DFT results

We ran r2SCAN+rVV10 on the AlN(0001) surface precovered with 3/4 ML OH and 1/4 ML H2O atop Al, with 2.0 HCl per nm² then adsorbed (cell area 1.00 nm²) (remark: a rebuilt layer, which a real surface needn't reach; from a provisional projection; the polar slab has an unscreened field; the starting surface has a lower form) and found that its mean ICOHP in the starting surface of the nitrogen–aluminum back bonds that remain intact, surface N subsequently bonded to 2 added H is -5.78 eV and its mean ICOHP of the intact N–Al back bonds after modification, for surface N bonded to 2 added H is -5.32 eV.